Computed values

h-BN (P63/mmc), interstitial H next to interstitial H, at the measured lattice, charge +1, spin 1/2, about Cs symmetry, nucleus: B with 3 N at 1.43 to 1.46 Å, 2.95 Å from the atom with the most spin, mean of 2 alike
functional: r²SCAN on HSE06 geometries
remark: this charge is never the stable one
boron-11 quadrupole coupling constant (QCC): 3.71 MHz
local spin population from Voronoi analysis: 0.008 electrons